Simulation summary

[HISS] PdFe2Cu2Ni2 (space group P-1, no. 2) (remark: doubtful: it includes the strain energy of another functional's geometry): energy of mixing from PdCu4Ni2 and PdFe4Ni2 in the P-1 structure = -118.8 meV/atom
[HISS] PdFeCu3Ni2 (space group P1) (remark: doubtful: it includes the strain energy of another functional's geometry): energy of mixing from PdCu4Ni2 and PdFe4Ni2 in the P-1 structure = -152.6 meV/atom